RPBE ΔSCF on r2SCAN+rVV10 geometries gives a surface Mo atom (bonded to 10 Mo, and to F of the adsorbate; 0.1 Å above the adsorbate-free surface's top heavy atom) beside intact adsorbed CH3F on pristine molybdenum (110) substrate (at a coverage of 0.89/nm²) (remark: its lab check passed, but had no case like this) a Mo 3d5/2 core-level binding energy relative to E_F (calibrated against one experimental peak) of 227.80 eV and a Mo 3d5/2 BE shift from the substrate signal of -0.10 eV.